According to DFT-PBEsol, tetragonal Cs2Ca2AsSb [P4mm] (fixed Cs2Sr2AsSb cell) (remark: doubtful) has a direction-averaged hole mass m_h (harmonic mean) of 2.093 m_0.
At the r2SCAN+rVV10 level, tetragonal Ag2CuAl2 [I4mm] shows a formation energy of -0.03 eV atom⁻¹.
According to DFT (r2SCAN), trigonal Ga3AlPAs3 [P3m1] has a shear modulus (VRH average) of 47.92 GPa, a Hill-averaged Young's modulus of 119.0 GPa, a second-order elastic constant C11 of 146.8 GPa, a second-order elastic constant C12 of 48.67 GPa and a second-order elastic constant C13 of 31.62 GPa.
At the HISS level, wurtzite AlN shows a theoretical VBM–CBM gap of 6.77 eV. As measured, AlN (P63mc) has a band gap of 6.2 eV (2H, 300 K).